| Crystal | Space group | Functional | Volume [Å³/atom] |
|---|---|---|---|
| Cu15TaNb4S20 | R3m | r²SCAN | 20.6 |